Task: estimate the LAK on r2SCAN geometries result for a Zn atom (bonded to 3 O; to 4 O without the defect; 1.80 Å from the defect) at an O vacancy (charge +2; the missing O was bonded to 1 In, 1 Ga and 1 Zn; nearest metals Ga at 1.8 Å, Zn at 1.8 Å, In at 2.2 Å, Zn at 2.8 Å and Zn at 3.3 Å) in a-InGaZnO4 at a low density of 5.53 g/cm³ (remark: such values missed their lab check; a learned potential made the glass).
Answer: electric quadrupole interaction constant C_Q(⁶⁷Zn) 56.3 MHz